Simulation summary

Calculations on Sb-doped layered hexagonal AlN (4.17% of cation sites, layers held flat) (stress-free, one quasi-random Al46Sb2N48 cell) with DFT (LDA) (remark: not checked against measurements) yield a lattice constant a of 3.308 Å and a lattice constant c of 4.168 Å.
Calculations on an In atom (bonded to 5 O; to 6 O without the defect; 3.54 Å from the defect) at an O vacancy (charge 0; the missing O was bonded to 2 Ga; nearest metals Ga at 1.6 Å, Ga at 1.7 Å, Ga at 2.6 Å, In at 3.3 Å and In at 3.5 Å) in amorphous InGaO_x (In/Ga = 1/2) with LAK on r2SCAN geometries (remark: such values missed their lab check, which had only other elements; a learned potential made the glass) yield a quadrupole coupling C_Q of ¹¹⁵In of 284 MHz.
With LAK on r2SCAN geometries, we obtain for an O atom (bonded to 4 In; 3.28 Å from the defect) at an O vacancy holding one H (charge +1; as H on metal; the missing O was bonded to 4 In; nearest metals In at 2.1 Å, In at 2.2 Å, In at 2.3 Å, In at 2.8 Å and In at 3.8 Å) in amorphous indium gallium zinc oxide with an atomic ratio of In:Ga:Zn = 4:1:1 (remark: such values missed their lab check; a learned potential made the glass) a quadrupole coupling C_Q of ¹⁷O of -2.81 MHz.
With harmonic transition-state theory on optB88-vdW//rev-vdW-DF2, we obtain for Zn(C2H5)2* decomposition into Zn(C2H5)* and C2H5* on the Mo(110) surface carrying 2.3 acac groups per nm² (1.75 nm² cell, acac: acetylacetonate) (remark: the same calculation in rev-vdW-DF2 missed its lab check on clean surfaces' barriers; it may split as it lands; the layer has a lower arrangement that the search missed; may be too fast, as any rise to the separated fragments isn't counted) a log10 of the forward rate constant in s⁻¹ (200 °C) of 12.2, a log10 of the forward rate constant in s⁻¹ (300 °C) of 12.5 and a log10 of the forward rate constant in s⁻¹ (400 °C) of 12.6.
With r2SCAN+rVV10, we obtain for perovskite-type BaTiO3 ((001) film clamped to the lattice of LaNiO3, space group P4mm, pseudocubic axes a ≤ b) (remark: not checked against measurements) a mean polar displacement of Ti along a of 0.000 Å, a mean polar displacement of Ti along b of 0.000 Å and a mean polar displacement of Ti along c of 0.340 Å.
Calculations on an Ir atom inserted into amorphous TiO2 (charge +2, Fermi level at mid-gap, mean over cells' lowest sites) with DFT-r2SCAN (remark: not checked against measurements; a learned potential made the glass) yield a solution energy (against bulk Ir) of 1.08 eV and a solution energy (against a free Ir atom) of -6.02 eV.
With DFT-r2SCAN, we obtain for an In atom (bonded to 5 O; 3.26 Å from the defect) at interstitial H (charge -1; as a hydroxyl; nearest metals Zn at 2.4 Å, Ga at 2.4 Å, In at 2.6 Å, In at 2.8 Å and Zn at 3.0 Å) in amorphous indium gallium zinc oxide with an atomic ratio of In:Ga:Zn = 2:1:3 (remark: such values missed their lab check, which had only other elements; a learned potential made the glass; metals trap two of the electrons, and in HSE06 such forms are almost never as stable as charge +1) a quadrupole coupling C_Q of ¹¹⁵In of 309 MHz and a field-gradient asymmetry η of 0.67.
Calculations on Ir(CH2CH)* → Ir* + CH2CH* on the Ir(100) surface with optB88-vdW//rev-vdW-DF2 (remark: this method puts whole depositions too far uphill) yield a reaction energy (each species adsorbed separately) of -0.15 eV.
Calculations on an O atom (bonded to 1 In and 3 Zn at 1.98 to 2.13 Å) (the lower in coupling of 2 such) in amorphous In-Zn oxide (In:Zn = 1:5) (defect-free, quenched sample 6) with r2SCAN with semicore states (remark: such values missed their lab check; a learned potential made the glass; the sign means little, as η is near 1) yield a quadrupole coupling C_Q of ¹⁷O of 1.03 MHz.
Calculations on solute Fe atoms in C1 Ta1 (Fm-3m, no. 225) (rich limits set by the pure elements or spontaneous vacancies, ignoring other compounds) with optB86b-vdW on r2SCAN geometries (remark: not checked against measurements) yield an equilibrium activation energy of diffusion as an interstitial, from its most stable site (Ta-rich) of 4.94 eV and an equilibrium activation energy of diffusion as an interstitial, from its most stable site (C-rich) of 5.54 eV.
With DFT-HSE06, we obtain for Mn on Ga's site next to S on N's site in wurtzite GaN (P63mc) (charge 0, spin 5/2, about Cs symmetry, nucleus: Ga with 4 N at 1.91 to 1.97 Å, 3.3 Å from the atom with the most spin) (remark: the isotropic part lacks core polarization) a principal ⁶⁹Ga hyperfine value (smallest in size) of 8.15 MHz, a principal ⁶⁹Ga hyperfine value (middle in size) of 8.57 MHz and a principal ⁶⁹Ga hyperfine value (largest in size) of 10.6 MHz.
Calculations on substitutional tungsten on the tantalum site (W_{Ta}) in N6 Ta5 (P6_3/mcm, no. 193) (the lowest of the inequivalent sites) with RPBE on r2SCAN geometries (remark: not checked against measurements) yield a solution energy (against bulk W and bulk Ta) of 1.99 eV.
With HSE06 ΔSCF on r2SCAN+rVV10 geometries, we obtain for a surface O atom (bonded to Si, and to Al of the adsorbate; 0.7 Å below the adsorbate-free surface's top heavy atom; one of 2 alike) beside the adsorbed product of the step O-H* + (O)2AlMe* → (O)3Al* + CH4 (earlier: AlMe3 monomer binds at O-H and loses Me as CH4, then the grafted group loses Me as CH4 to another O-H) on am-SiO2 with a surface OH concentration of 4.1 per nm² (coverage 0.69 per nm²) (remark: its lab check passed, but had no case like this; one small patch, and a learned potential made the glass; the surface is metastable, as it has a lower form; the product may have lower forms) a core-level O 1s binding energy (from the vacuum level of the adsorbate-free surface, calibrated to one measured line) of 537.95 eV and a core-level O 1s binding-energy shift (relative to the substrate's own line) of -0.22 eV.
Calculations on the reaction of gaseous MoCl4 with 8 SiH2I2(g) to give solid MoSi2, 4 SiI4(g), 2 SiCl2(g) and 8 H2(g) with optB88-vdW//rev-vdW-DF2 (remark: this method missed its lab check, putting depositions too far uphill) yield an electronic reaction energy of -1.10 eV, a reaction free energy with each gas at 1 bar (200 °C) of -3.37 eV, a reaction free energy with each gas at 1 bar (300 °C) of -3.77 eV and a reaction free energy with each gas at 1 bar (400 °C) of -4.19 eV.
Calculations on R3m InGaZnO4 with W substituted for 6.25% of the Zn atoms (7.7×10²⁰ cm⁻³) (crystal with Ga and Zn in separate layers, periodic array of neutral dopants, at the undoped r2SCAN lattice, site symmetry 3m, no spin-orbit coupling) with TASK on r2SCAN geometries (remark: not checked against measurements) yield a theoretical band gap of the undoped host of 2.672 eV.
With PBEsol ΔSCF on r2SCAN+rVV10 geometries, we obtain for a Hf atom (bonded to 4 I, and to 2 F of the surface) of intact adsorbed HfI4 on fluorinated monoclinic HfO2(-111) with a surface F density of 18.3 × 10¹⁴ cm⁻² (coverage 0.76 per nm²) (remark: not checked against measurements; the surface is metastable, as it has a lower form; at best metastable, as a reacted form is lower; a bond of the surface opens; less sure for a transition metal in a compound) a core-level Hf 4f7/2 binding-energy shift (relative to Hf bonded to 4 I in gaseous HfI4) of -0.34 eV.
With binary-encounter-Bethe (BEB) theory on G0W0 levels//ωB97X-D3(BJ), we obtain for gaseous P(NCO)3 (name: tris(isocyanato)phosphine) (remark: not checked against measurements) a total electron-impact ionization cross section at 100 eV of 16.2 Å², a total electron-impact ionization cross section at 200 eV of 13.7 Å², a total electron-impact ionization cross section at 500 eV of 8.42 Å² and a total electron-impact ionization cross section at 1000 eV of 5.21 Å².
With rev-vdW-DF2, we obtain for AlH2Cl(ads) → AlHCl(ads) + H(ads) on Al/Cu-terminated η2-CuAl(001) in the b < c < a axis setting (remark: this method puts whole depositions too far uphill) a reaction energy (each species adsorbed separately) of 0.17 eV.
Calculations on an ordered monolayer of the silanetriol C11H26O3Si (O-H* + R-Si(OH)3 → O-Si(OH)2R* + H2O, R = undecyl) on fully OH-capped 4H-SiC(0001) surface, one OH per topmost Si (4.07 molecules per nm², 1 per cell) with optB88-vdW on rev-vdW-DF2 geometries (remark: this kind of calculation missed its lab check; on the hexagonally stacked one of this polytype's two terraces; such changes were mostly too negative; the silanes aren't cross-linked; the uncoated slab has two close forms, which differ in work function) yield a change in work function on coating (the step in the vacuum level, with no band bending) of 0.73 eV.
With HSE06 on r2SCAN+rVV10 geometries, we obtain for α-PbO2-type TiO2 with 4 P for Ti and 1 Ti vacancy in 16 formula units (lowest arrangement found, stress-free, space group P1) (remark: not checked against measurements; the α-PbO2-type cell is partly reconstructed; the α-PbO2-type cell's phonons weren't tested) a theoretical band gap of 4.37 eV.
Calculations on CH3 on Al-terminated Al3Ti(110) with 10.7 C atoms per nm² preadsorbed (1.4 nm² cell) with RPBE//rev-vdW-DF2 (remark: the same calculation in rev-vdW-DF2 missed its lab check on clean surfaces; the surface itself rearranges; the layer rearranges into a lower form than its reference; the layer has a lower arrangement that the search missed; may include a further rebuilding of the surface) yield an adsorption energy (negative if bound) of -2.65 eV and a change in adsorption energy from the clean surface (positive if weaker) of -1.04 eV.
With DFT-r2SCAN, we obtain for an O atom (bonded to 3 Ga; 3.28 Å from the defect) at interstitial H (charge -1; as a hydroxyl; nearest metals Ga at 2.2 Å, Ga at 2.3 Å, In at 2.7 Å, Ga at 3.3 Å and Ga at 3.6 Å) in amorphous In-Ga oxide (In:Ga = 1:5) (remark: such values missed their lab check; a learned potential made the glass; the structure isn't a minimum in HSE06; it may ionize in a larger cell; metals trap two of the electrons, and in HSE06 such forms are almost never as stable as charge +1) a quadrupole coupling C_Q of ¹⁷O of 5.67 MHz and a field-gradient asymmetry η of 0.38.
With harmonic transition-state theory on rev-vdW-DF2, we obtain for the reaction Zr(CH3)2Cp2* → Zr(cyclo[CCHCHCHCH])(CH3)2(Cp)* + H* on Al-terminated D023-ZrAl3(110) (remark: this method missed its lab check on barriers) a log10 of the forward rate constant in s⁻¹ (200 °C) of 6.2, a log10 of the forward rate constant in s⁻¹ (300 °C) of 7.3, a log10 of the forward rate constant in s⁻¹ (400 °C) of 8.1, a log10 of the backward rate constant in s⁻¹ (300 °C, per site at unit coverages) of 2.2 and a log10 of the reaction probability per collision from the gas (300 °C) of -4.9.
With r2SCAN+rVV10, we obtain for w-ZnO:Cd with Cd at 8.33% of cation sites ((0001) film at -3% biaxial strain, one quasi-random Zn44Cd4O48 cell) a density of 6.071 g/cm³, an effective polar phonon frequency (perpendicular to c) of 408 cm-1 and an effective polar phonon frequency (along c) of 421 cm-1.